formula & symmetry & system & functional & result \\
\hline
scandium iridium rhodium silicide (ScIrRhSi2) & I-4m2 & - & SevenNet-l3i5 (machine-learned potential) & bulk modulus 169 GPa \\
NbIn$_{2}$LiO$_{6}$ & R3 & - & SevenNet-0+D3(BJ) (machine-learned potential) & lowest optical phonon at the zone centre (negative if imaginary) 102.2 cm⁻¹ \\
Cu2ScGaS4 & I-4 & - & MACE-MPA-0 (machine-learned potential) & lowest optical phonon at the zone centre (negative if imaginary) 70.65 cm⁻¹ \\
Zn$_{2}$PdCa$_{2}$ & C2/m & - & PBEsol & density of states within about 0.4 eV of the Fermi level 0.525 states/eV per atom \\
TaCu$_{3}$Se$_{2}$Te$_{2}$ & Cmm2 & - & PET-OMAD-S (machine-learned potential) & bulk modulus 36 GPa \\
Sc$_{2}$S$_{2}$Te & Immm & +3% (100) biaxial strain & PET-OMAD-S (machine-learned potential) & volume 25.2 Å³/atom \\
Ga$_{2}$AuPt$_{3}$Mg$_{4}$ & C2 & +3% (001) biaxial strain & HSE12s & density of states within about 0.2 eV of the Fermi level 0.262 states/eV per atom; energy relative to the unstrained cell 16.13 meV/atom; mean in-plane stress, positive in tension 4.749 GPa \\
TiAgZnIn & P4mm & - & PBEsol & resistivity at 300 K 20.4 μΩ cm \\